DFT results

| Compound | System | Functional | Remark | Change in conductivity effective mass on including SOC (pristine host, rigid-band model, same hole density) [%] |
|---|---|---|---|---|
| SiGe:Al (F-43m, N_Al = 7.3×10²⁰ cm⁻³, 3.12% of Si sites) | ordered alloy, periodic array of neutral dopants, at the undoped r2SCAN lattice | r2SCAN | the same calculation in HSE06 missed its lab check | 8 |